adsorbate-free Al(111), surface Al atom (bonded to 9 Al, and to O of the adsorbate; level with the adsorbate-free surface's top heavy atom; one of 4 alike) beside reacted O2 (split into 2 × O (on Al)), areal coverage of 0.91 per square nanometer; r2SCAN on r2SCAN+rVV10 geometries (remark: other products may be lower); ground-state QTAIM charge of Al: 0.64 e; Bader charge of Al with the core hole (hole charge included): -0.62 e; difference between the highest and lowest initial-state Al 2p3/2 shifts of like atoms: 0.10 eV
amorphous Al2O3 with 7.2 OH groups/nm², surface Al atom (bonded to 5 O, and to F of the adsorbate; 1.9 Å below the adsorbate-free surface's top heavy atom) beside intact adsorbed HfF4, areal coverage of 0.90 per square nanometer; r2SCAN on r2SCAN+rVV10 geometries (remark: one small patch, and a learned potential made the glass; the surface is metastable, as it has a lower form; a bond of the surface opens); ground-state QTAIM charge of Al: 2.52 e; Bader charge of Al with the core hole (hole charge included): 2.99 e
F-covered AlN(0001) (3 F per 4 topmost Al), surface Al atom (bonded to 3 N and F; 1.9 Å below the adsorbate-free surface's top heavy atom; one of 2 alike) beside reacted SiCl4 (split into Cl3Si (on F) and Cl (on Al)), areal coverage of 1.00 per square nanometer; r2SCAN on r2SCAN+rVV10 geometries (remark: the slab has an unscreened polarization field; other products may be lower); ground-state QTAIM charge of Al: 2.42 e; Bader charge of Al with the core hole (hole charge included): 2.73 e; difference between the highest and lowest initial-state Al 2p3/2 shifts of like atoms: 0.08 eV
amorphous Al2O3 capacitor with TiN(001) electrodes and 5.2 excess O atoms per nm², Al atom (bonded to 5 O at 1.73 to 2.16 Å; 3.9 Å into the amorphous Al2O3 from the electrode's outer plane) in a stack; r²SCAN (remark: one small model of the interface; the stack has a lower, rebuilt form); ground-state QTAIM charge of Al: 2.59 e; increase in electron population on the core-hole atom from states within about 1 eV of the Fermi energy: 0.00